* Ru (ruthenium) [P6_3/mmc], (11-22)[-1-123] shear loading, all other σ_ij = 0: DFT-r2SCAN (remark: past the first instability in r2SCAN) interatomic distance of the Ru-Ru neighbours stretched most by the load at 10.5% strain in shear 2.779 Å, interatomic distance of the Ru-Ru neighbours stretched most by the load at 12.2% strain in shear 2.812 Å, interatomic distance of the Ru-Ru neighbours stretched most by the load at 14% strain in shear 2.847 Å, interatomic distance of the Ru-Ru neighbours stretched most by the load at 15.1% strain in shear 2.875 Å, interatomic distance of the Ru-Ru neighbours stretched most by the load at 16.3% strain in shear 2.904 Å, interatomic distance of the Ru-Ru neighbours stretched most by the load at 17.5% strain in shear 2.936 Å
* RuSi [Pm-3m], under a constant hydrostatic pressure of 4 GPa, in tension along [100], other stresses relaxed, stress and strain counted from the hydrostatic state: DFT-r2SCAN d(Ru–Ru) (most elongated Ru–Ru bond, tensile strain ε = 0%) 2.900 Å, d(Ru–Ru) (most elongated Ru–Ru bond, tensile strain ε = 1%) 2.929 Å, d(Ru–Ru) (most elongated Ru–Ru bond, tensile strain ε = 2.5%) 2.972 Å, d(Ru–Ru) (most elongated Ru–Ru bond, tensile strain ε = 5%) 3.045 Å, d(Ru–Ru) (most elongated Ru–Ru bond, tensile strain ε = 7.5%) 3.117 Å